Computed values

| formula | symmetry | case | method | result |
|---|---|---|---|---|
| half-Heusler GeNiTi | F-43m | - | LDA | mean electron effective mass 0.87 m_e |
| AsCl5Fr2 | I4mm | +0.75% (001) biaxial strain | r2SCAN+SOC | volume 37.1 Å³/atom |
| Cu2GaNi2Zr | Imm2 | -1% (001) biaxial strain | r2SCAN+SOC | density of states within about 0.2 eV of the Fermi level 0.690 states/eV per atom |
| As2Cd2GePSbSi | P1 | - | HSE06 | theoretical band gap 0.96 eV |